## CuIrRhTi (space group Pmmm)
r2SCAN meta-GGA results
shear modulus of elasticity: 103 GPa
modulus of elasticity in tension: 270 GPa
Poisson's ratio ν: 0.31
D_calc: 12.4 g/cm3
K: 240 GPa
universal anisotropy factor A_U: 0.79

## Bi2Ge2S5 (space group P-3m1)
r2SCAN shifted to the HSE06 gap + spin-orbit coupling results
RI (long-wavelength limit): 4.51
high-frequency dielectric constant: 20.4
RI at 589 nm: 4.62
Δn(λ → ∞): 0.325
birefringence Δn at 589 nm: 0.206
direct absorption onset at α = 1 μm⁻¹: 0.80 eV

## NiPdY3 (space group C2/m)
r2SCAN meta-GGA results
L* value: 80
CIELAB a*: -3
b*: 5
C* (CIELAB color): 5

## MnRh2Sr2 (space group Immm)
r2SCAN meta-GGA results
C11: 108 GPa
C12: 60.9 GPa
C13: 35.6 GPa
C22: 94.2 GPa
C23: 38.0 GPa
C33: 96.6 GPa

## ordered NiGa0.5Al0.5 (space group P4/mmm)
r2SCAN meta-GGA results
wavelength of the reflectance dip: 620 nm
R at the reflectance dip: 33 %

## BHf2N (space group Cmcm)
r2SCAN meta-GGA results
L* value: 76
CIELAB a*: 5
b*: 10
C* (CIELAB color): 11

## Na4SnO4 (sodium orthostannate) (space group P-1)
r2SCAN meta-GGA results
VB1–VB2 splitting: 0.00 eV

## Ag2Ca3Ge (space group P-3m1)
r2SCAN meta-GGA results
ε″ (interband, 0.5 eV): 49
ε″ (interband, 0.75 eV): 43
ε″ (interband, 1 eV): 50
ε″ (interband, 1.25 eV): 29
ε″ (interband, 1.5 eV): 19
ε″ (interband, 2 eV): 11